## CsP3O8 [P-3, No. 147]
r2SCAN results
net magnetic moment: 0.00 μB per atom

## La5SiTe4 [I4/m]
r2SCAN+rVV10 results
bulk modulus: 59 GPa

## rutile SnO2 [P42/mnm], gap: G0W0, wavelength: 193, thickness: 500
r2SCAN with independent particles and G0W0's gap, where absorption reaches 1 per μm results
remark: 0.78 eV above the gap
photon energy at which absorption reaches 1 per μm: 4.09 eV

## orthorhombic SrNi2P2
r2SCAN, with independent particles results
film's extinction coefficient k at 193 nm: 1.44
film's refractive index n at 193 nm: 1.67